First-principles data

## Cl_O defect in melt-quenched amorphous InGaZnO4 (quench rate: 3 K/ps), charge +1, as a chloride ion, with Cl bonded to Ga at 2.48 Å, Ga at 2.49 Å, Ga at 2.63 Å, Zn at 2.64 Å
r²SCAN results
remark: a learned potential made the glass
highest harmonic wavenumber of the defect's atoms, with the host held: 272 cm-1
Bader charge of that Cl: -0.68 e